Calculated properties

- CaAg2C4N4 [No. 10]: DFT-r2SCAN volume per atom 19 Å3/atom
- PbInNbS2 [R3m]: DFT-PBEsol volume per atom 22 Å3/atom